Q: What does r2SCAN+rVV10 give for N on the Se site in cadmoselite (cadmium selenide)?
A: The Bader charge on N for defect charge state q = -1 is -1.35 e.

Task: estimate the a mean-field microkinetic model on r2SCAN+rVV10//rev-vdW-DF2 (worse than guessing on published processes) result for the Mo3Si film grown by thermal ALD from successive MoI4, Si2Cl6 and H2 exposures, in that order, on Si-terminated Mo3Si(110) (doses: 10 Pa for 2 s then 100 Pa for 10 s then 100 Pa for 10 s, with 5 s purges) (remark: this model missed its lab check; growth from the precursor alone may be false; unlimited, CVD-like growth from an endless supply of gas, off the film's composition, with solid MoI2 favoured).
Answer: net per-cycle Mo growth at 400 °C 330 atoms/nm² and net per-cycle Si growth at 400 °C 3.3 atoms/nm²

Q: What does harmonic transition-state theory on r2SCAN+rVV10//rev-vdW-DF2 give for the reaction Cu(hfac)(vtms)* + O* → Cu(CF3C(O)CC(CF3)O)(vtms)* + OH* on Cu(111) (hfac: hexafluoroacetylacetonate, vtms: vinyltrimethylsilane, SiC5H12) (remark: the same calculation in rev-vdW-DF2 missed its lab check on barriers)?
A: The log10(kf/s⁻¹) at 200 °C, per site at unit coverages is 0.1, the log10(kf/s⁻¹) at 300 °C, per site at unit coverages is 2.3, the log10(kf/s⁻¹) at 400 °C, per site at unit coverages is 3.8 and the log10 of the reverse reaction rate per site in s⁻¹ at unit coverages and 300 °C is -0.8.

Q: What does rev-vdW-DF2 give for CH2CO(ads) on W(110) (remark: this method missed its lab check)?
A: The adsorbate binding energy (negative = attractive) is -2.99 eV and the ΔE_form with CH4, H2O and H2 gases as the energy reference is 0.87 eV.

Task: estimate the a collision-limit estimate on ωB97M-V//PBE0-D3(BJ) result for the gas-phase reaction SH2 → SH + H (remark: not checked against measurements).
Answer: maximum possible log10 k∞ at 200 °C, k∞ in s⁻¹ -26.0, maximum possible log10 k∞ at 300 °C, k∞ in s⁻¹ -18.6 and maximum possible log10 k∞ at 400 °C, k∞ in s⁻¹ -13.4

Task: estimate the HSE06 on r2SCAN geometries result for an In atom (bonded to 5 O; to 6 O without the defect; 2.69 Å from the defect) at an O vacancy (charge 0; the missing O was bonded to 1 In, 1 Ga and 2 Zn; nearest metals Ga at 1.5 Å, Zn at 1.5 Å, Zn at 2.3 Å, In at 2.7 Å and Ga at 3.4 Å) in In-Ga-Zn oxide (amorphous, 1:3:2 metal atomic ratio) (remark: such values missed their lab check, which had only other elements; a learned potential made the glass).
Answer: QCC C_Q for In-115 325 MHz

Task: estimate the r2SCAN + a Boltzmann size-effect model result for B2V3 in P4/mbm, tetragonal ((110) single crystal, transport along [001], fully diffuse surface scattering (p = 0)) (remark: not checked against measurements; its bulk resistivity comes from a calculation that missed its lab check).
Answer: thin-film resistivity at 295 K and 5 nm thickness 16.2 micro-ohm cm, thin-film resistivity at 295 K and 10 nm thickness 11.8 micro-ohm cm and thin-film resistivity at 295 K and 20 nm thickness 9.37 micro-ohm cm

Task: estimate the ωB97M-V//PBE0-D3(BJ) result for the gas-phase reaction [Ge(NEt2)2]2 → 2 Ge(NEt2)2 (remark: not checked against measurements).
Answer: dissociation enthalpy ΔH at 298 K 74.7 kJ mol⁻¹, reaction free energy at 298 K and 1 bar 6 kJ mol⁻¹, reaction free energy at 500 K and 1 bar -40 kJ mol⁻¹ and reaction free energy at 700 K and 1 bar -85 kJ mol⁻¹

Task: estimate the PBEsol on HSE06 geometries result for a complex of N on the O site and N on the O site in alpha-alumina in R-3c, rhombohedral (charge +2, spin 1, about C1 symmetry, nucleus: O with 4 Al at 1.85 to 2.01 Å, 3.24 Å from the atom with the most spin).
Answer: a_iso(¹⁷O) -5.17 MHz, A_dip(¹⁷O) (A∥ = A_iso + 2A_dip) -3.14 MHz, nuclear quadrupole coupling constant of ¹⁷O 2.01 MHz and atomic spin population (Voronoi partitioning) 0.036 electrons

Q: What does CCSD(T)//ωB97X-D3(BJ) give for the gas-phase dissociative electron attachment e⁻ + NHSiMe3 → (CH3)3SiN + H⁻ (parent molecule: trimethylsilylaminyl radical) (remark: not checked against measurements)?
A: The thermochemical threshold at 0 K is 3.36 eV.

Q: What does LAK + Boltzmann transport with a constant mean free path give for AsPd5Tl in P4/mmm, tetragonal (at the r2SCAN equilibrium geometry) (remark: not checked against measurements)?
A: The transverse orbital magnetoresistance Δρ/ρ at Bλ = 100 T nm (averaged over three axes) is 1.8 %, the transverse orbital magnetoresistance Δρ/ρ at Bλ = 1000 T nm (averaged over three axes) is 46 %, the orbital Δρ/ρ (B ∥ I, three-axis average, Bℓ = 100 T nm) is 0.38 % and the orbital Δρ/ρ (B ∥ I, three-axis average, Bℓ = 1000 T nm) is 9.5 %.

Task: estimate the transition-state theory on RPBE with r2SCAN+rVV10's prefactor result for a single Ir adatom on Mo(211) (remark: the same calculation in r2SCAN+rVV10 missed its lab check on barriers; the prefactor is assumed, and may be tenfold off).
Answer: exchange frequency per pathway with a surface atom at 25 °C 1.1e-09 s⁻¹, exchange frequency per pathway with a surface atom at 100 °C 2e-05 s⁻¹, exchange frequency per pathway with a surface atom at 250 °C 1.4 s⁻¹ and exchange frequency per pathway with a surface atom at 400 °C 710 s⁻¹

Task: estimate the LAK on r2SCAN geometries result for an In atom (bonded to 5 O; 2.30 Å from the defect) at an O vacancy holding two H (charge +2; as one H on metal and a hydroxyl; the missing O was bonded to 3 In; nearest metals In at 2.0 Å, In at 2.1 Å, In at 2.3 Å, Zn at 3.1 Å and In at 3.2 Å) in InGaZnO4 in the amorphous phase (remark: such values missed their lab check, which had only other elements; a learned potential made the glass).
Answer: QCC C_Q for In-115 334 MHz

Task: estimate the binary-encounter-Bethe (BEB) theory on Hartree-Fock orbitals with an ωB97M-V threshold result for gaseous SnOBr2 (name: dibromooxotin) (remark: not checked against measurements).
Answer: rate coefficient for ionization by electron impact (Maxwell–Boltzmann distribution, k_BT_e = 2 eV) 2.5e-16 m³/s, rate coefficient for ionization by electron impact (Maxwell–Boltzmann distribution, k_BT_e = 3 eV) 2.4e-15 m³/s, rate coefficient for ionization by electron impact (Maxwell–Boltzmann distribution, k_BT_e = 5 eV) 1.7e-14 m³/s and rate coefficient for ionization by electron impact (Maxwell–Boltzmann distribution, k_BT_e = 10 eV) 8.8e-14 m³/s

Q: What does harmonic transition-state theory on rev-vdW-DF2 give for the reaction AlBrI* → AlBr* + I* on Al-terminated Al3Ta(110) (remark: this method missed its lab check on barriers)?
A: The log10 of the rate constant of the forward reaction in s⁻¹ at 200 °C is 6.1, the log10 of the rate constant of the forward reaction in s⁻¹ at 300 °C is 7.2 and the log10 of the rate constant of the forward reaction in s⁻¹ at 400 °C is 8.0.

Q: What does B2GP-PLYP-D3(BJ)//ωB97X-D3(BJ) give for the gas-phase EI fragmentation BH(OH2) + e⁻ → [B(OH2)]⁺ + H + 2e⁻ (remark: not checked against measurements; a structure keeps a stray imaginary mode; the neutral has a lower form)?
A: The thermochemical threshold at 0 K is 9.79 eV.